Computed values

## Cu3Se2Te2V [Cmm2], (010) face, outermost layer half a layer of Cu, subsurface Se, from the bulk band edges
r²SCAN results
electron affinity: 3.66 eV